Simulation summary

- RuCpEt(CO)2 adsorbed on bare Ru(0001), 0.99 intact molecules per nm²: rev-vdW-DF2 (remark: at best metastable, as a reacted form is lower in r2SCAN+rVV10) shortest C_ads–Ru_surf bond distance 2.07 angstrom